DFT results

The initial uptake of tricarbonyl(trimethylenemethane)ruthenium after the inhibitor bis(dimethylamino)dimethylsilane (100 Pa; a full layer wherever it stays) on TiN(111), with a full layer of O in the places of the next N, and H on one O in three versus methylated amorphous SiO2 (a model of SiOCH), with 2.8 Si-CH3 and 1.4 OH per nm² (precursor at 10 Pa) was studied in transition-state theory on rev-vdW-DF2//r²SCAN+rVV10 (no better than guessing on published processes) (remark: this method missed its lab check on sticking probabilities; first steps on ideal surfaces, not a film's selectivity; one patch of a glass that a learned potential made; the limits are for a further step that takes 1 s or no time; the slab may have a lower form; this approach missed its lab check on selectivity; uptake on SiOCH may be too high; uptake on oxidised TiN is rough), where its lower limit of log10 of the uptake rate on oxidised TiN over that on SiOCH at 150 °C equals 5.3, its lower limit of log10 of the uptake rate on oxidised TiN over that on SiOCH at 350 °C equals 2.2, its upper bound of the log10 uptake-rate ratio of oxidised TiN to SiOCH at 150 °C equals 6.4 and its upper bound of the log10 uptake-rate ratio of oxidised TiN to SiOCH at 350 °C equals 4.4.